Calculated properties

vdW-DF2 gives iPrOH adsorbed on TiN(111), with a full layer of O in the places of the next N (molecular adsorption, coverage 1.08 nm⁻²) (remark: an idealized termination; a bond of the surface opens) a shortest bond from adsorbate O to surface Ti of 2.10 Å.